First-principles data

Compound  Space group  Case  Method  Remark  WF [eV]
Ti5GeSb2  I4/mcm  (101) surface, 11.5 Å thin film  HSE06  -  3.9
FeCo8Ni3  P-31m  (10-10) surface, 3.7 Å thin film  HSE06  doubtful: the run may have ended in a false, metastable or unconverged electronic or spin state  4.0